Computed values

compound; case; functional; remark; result
H-covered Si(001)-2×1, strained by +3.0% in its plane; reaction H* + H* → H2(g) (recombinative desorption) at the two atoms of one dimer (Si-H and Si-H), 2.51 nm² cell; transition-state theory on RPBE//r2SCAN+rVV10; r2SCAN+rVV10 missed its lab check on barriers; "log10 of the rate coefficient for crossing the barrier, in s⁻¹, at 400 °C -4.9; log10 of the rate coefficient for crossing the barrier, in s⁻¹, at 600 °C -0.7; log10 of the rate coefficient for crossing the barrier, in s⁻¹, at 800 °C 1.9; log10 of the rate coefficient for crossing the barrier, in s⁻¹, at 1000 °C 3.8"
α-cristobalite SiO2(101) with 4.9 single silanols per nm²; etch step (*O)3Si(OCH3) + HF(g) + H2O(g) → (*O)3SiF + CH3OH(g) + H2O(g) (HF replacing OCH3, with H2O as the proton's relay), 1.63 nm² cell; transition-state theory on rev-vdW-DF2//r2SCAN+rVV10; r2SCAN+rVV10 missed its lab check on barriers; "log10 k (k in s⁻¹, reaction from the adsorbed state, 25 °C) -8.6; log10 k (k in s⁻¹, reaction from the adsorbed state, 250 °C) -0.3; log10 k (k in s⁻¹, reaction from the adsorbed state, 600 °C) 4.0"
otherwise uncovered Si(001)-2×1 surface, one Ge atom buried just below the reacting site; reaction H* + H* → H2(g) (recombinative desorption) at the two atoms of one dimer (Si-H and Si-H), 2.36 nm² cell; transition-state theory on rev-vdW-DF2//r2SCAN+rVV10; r2SCAN+rVV10 missed its lab check on barriers; "log10 of the rate coefficient for crossing the barrier, in s⁻¹, at 400 °C -3.3; log10 of the rate coefficient for crossing the barrier, in s⁻¹, at 600 °C 0.5; log10 of the rate coefficient for crossing the barrier, in s⁻¹, at 800 °C 3.0; log10 of the rate coefficient for crossing the barrier, in s⁻¹, at 1000 °C 4.7"